{"formula": "TbGaTeO6", "sg": "P312", "xc": "r2SCAN shifted to the HSE06 gap", "static index of refraction (electronic only)": 1.86, "electronic dielectric constant": 3.48, "n(589 nm)": 1.89, "long-wavelength Δn": 0.030, "birefringence value (Δn) at λ = 589 nm": 0.031, "Vd": 50}